Simulation summary

According to r2SCAN+rVV10, K₂CePu₂S₆ (C2/m, #12) has a DOS at E_F with SOC of 0.65 per eV per atom.
At the DFT (r2SCAN) level, W₂B₃ (Imm2, #44) shows a DOS at E_F with SOC of 0.25 per eV per atom and a binding energy per atom relative to free atoms (SOC included) of 7.03 eV atom⁻¹.
At the DFT (r2SCAN) level, MnIrZn₂ (I4/mmm, #139) shows a DOS at E_F with SOC of 0.35 per eV per atom and a binding energy per atom relative to free atoms (SOC included) of 3.47 eV atom⁻¹.
According to DFT (r2SCAN), Ba2AuAl4Ge3 (P-4m2) has a DOS at E_F with SOC of 0.24 per eV per atom.
At the DFT (r2SCAN) level, V2MnIr (F-43m) shows a DOS at E_F with SOC of 0.09 per eV per atom and a binding energy per atom relative to free atoms (SOC included) of 5.22 eV atom⁻¹.
According to DFT (r2SCAN), CaSc₂Pt₂ (I4/mmm, #139) has a DOS at E_F with SOC of 0.57 per eV per atom and a binding energy per atom relative to free atoms (SOC included) of 5.15 eV atom⁻¹.
At the DFT (r2SCAN) level, RhPt7Bi2Sb2 (I4/mmm) shows a DOS at E_F with SOC of 0.65 per eV per atom.
At the DFT (r2SCAN) level, RhPt₃Si₄ (Pm, #6) shows a DOS at E_F with SOC of 0.23 per eV per atom and a binding energy per atom relative to free atoms (SOC included) of 5.67 eV atom⁻¹.
According to DFT (r2SCAN), Sc6Pd5Sb (Cmmm) has a DOS at E_F with SOC of 0.45 per eV per atom.
According to DFT (r2SCAN), HfNb2Mo (Immm) has a DOS at E_F with SOC of 1.02 per eV per atom.
According to DFT (r2SCAN), ScHfRhPd (F4̄3m, #216) has a DOS at E_F with SOC of 0.71 per eV per atom.
At the r2SCAN+rVV10 level, OsO₂Br₂ (I4/mmm, #139) shows a DOS at E_F with SOC of 0.78 per eV per atom.